Computed values

With PBEsol ΔSCF on r²SCAN+rVV10 geometries, we obtain for a surface Ru atom (bonded to 6 Al and 4 Ru, and to F of the adsorbate; 0.1 Å above the adsorbate-free surface's top heavy atom) beside intact adsorbed CF3 on bare, unpassivated (110) RuAl (surface coverage 1.00 nm⁻²) (remark: its lab check passed, but had no case like this; at best metastable, as a reacted form is lower) a core-level Ru 3d5/2 binding-energy shift (relative to the substrate's own line) of -0.05 eV.